First-principles data

r2SCAN on HSE06 geometries predicts that Ga on Si's site next to interstitial Cu in alpha-quartz SiO2 (P3221) (charge -1, spin 1/2, about C1 symmetry, nucleus: O with 2 Si at 1.60 to 1.72 Å and 1 Cu at 2.29 Å, 2.29 Å from the atom with the most spin) (remark: this charge is never the stable one; in a test radical the isotropic part was over 25% off the all-electron value) has a Fermi contact hyperfine coupling a_iso of ¹⁷O of -189 MHz and an anisotropic part b of the ¹⁷O hyperfine interaction (A∥ = a_iso + 2b) of -21.7 MHz. DD-PBE0 on HSE06 geometries predicts that the point defect Niᵢ in α-Al₂O₃ (R-3c) (charge +3, spin 1/2, about Ci symmetry, nucleus: O with 1 Ni at 1.85 Å and 4 Al at 1.92 to 2.20 Å, 1.85 Å from the atom with the most spin, mean of 2 alike) has a Fermi contact hyperfine coupling a_iso of ¹⁷O of -10.2 MHz, an anisotropic part b of the ¹⁷O hyperfine interaction (A∥ = a_iso + 2b) of -0.39 MHz, an eQV_zz/h at the ¹⁷O nucleus of -4.78 MHz and a site spin magnetisation (Voronoi-cell integration) of -0.013 electrons. r2SCAN on HSE06 geometries predicts that the (Y_Zr–V_O) defect complex in ordered Hf₀.₅Zr₀.₅O₂ (Pc) (polar orthorhombic phase, Hf and Zr in alternate (001) planes, charge 0, spin 1/2, on the O site with 1 Hf and 2 Zr at a mean 2.11 Å, about C1 symmetry, nucleus: O with 2 Hf at 2.04 to 2.13 Å and 1 Zr at 2.17 Å, 2.13 Å from the atom with the most spin) (remark: in a test radical the isotropic part was over 25% off the all-electron value) has a Fermi contact hyperfine coupling a_iso of ¹⁷O of -9.22 MHz and an anisotropic part b of the ¹⁷O hyperfine interaction (A∥ = a_iso + 2b) of -2.14 MHz. r2SCAN on HSE06 geometries predicts that the (Ge_Y–V_O) defect complex in cubic Y₂O₃ (charge -2, spin 1/2, on the Y site with 6 O at a mean 2.28 Å, about C1 symmetry, nucleus: O with 4 Y at 2.27 to 2.36 Å, 3.7 Å from the atom with the most spin) (remark: in a test radical the isotropic part was over 25% off the all-electron value) has a Fermi contact hyperfine coupling a_iso of ¹⁷O of -9.62 MHz and an anisotropic part b of the ¹⁷O hyperfine interaction (A∥ = a_iso + 2b) of -3.09 MHz. DD-PBE0 on HSE06 geometries gives the (Al_Hf–N_O) defect complex in ferroelectric orthorhombic HfO₂ (charge +1, spin 1/2, on the O site with 3 Hf at a mean 2.10 Å, about C1 symmetry, nucleus: O with 1 Al at 1.93 Å and 2 Hf at 2.05 to 2.12 Å, 2.67 Å from the atom with the most spin) (remark: the electron may be partly the host's own) a Fermi contact hyperfine coupling a_iso of ¹⁷O of -5.18 MHz, an anisotropic part b of the ¹⁷O hyperfine interaction (A∥ = a_iso + 2b) of -3.19 MHz, an eQV_zz/h at the ¹⁷O nucleus of 1.86 MHz and a site spin magnetisation (Voronoi-cell integration) of 0.018 electrons. HSE06 gives Zr-site vanadium in monoclinic ZrO₂ (charge -1, spin 1, about C1 symmetry, nucleus: O with 2 Zr at 2.03 to 2.11 Å and 1 V at 2.05 Å, 2.05 Å from the atom with the most spin) a Fermi contact hyperfine coupling a_iso of ¹⁷O of 3.57 MHz, an anisotropic part b of the ¹⁷O hyperfine interaction (A∥ = a_iso + 2b) of 1.29 MHz, an eQV_zz/h at the ¹⁷O nucleus of -1.97 MHz, a quadrupolar asymmetry parameter η_Q of 0.28, a site spin magnetisation (Voronoi-cell integration) of 0.024 electrons and a N_s↑ − N_s↓ in the atom's PAW sphere of -0.001 electrons. DD-PBE0 on HSE06 geometries predicts that Mg on Ga's site next to Zn on Ga's site in beta-Ga2O3 (C2/m) (charge -1, spin 1/2, on the Ga site with 4 O at a mean 1.84 Å and the Ga site with 6 O at a mean 2.00 Å, about C1 symmetry, nucleus: O with 1 Ga at 1.88 Å, 1 Zn at 1.99 Å and 1 Mg at 2.07 Å, with the most spin) has a Fermi contact hyperfine coupling a_iso of ¹⁷O of -60.1 MHz, an anisotropic part b of the ¹⁷O hyperfine interaction (A∥ = a_iso + 2b) of -125 MHz, an eQV_zz/h at the ¹⁷O nucleus of -12.5 MHz and a site spin magnetisation (Voronoi-cell integration) of 0.820 electrons.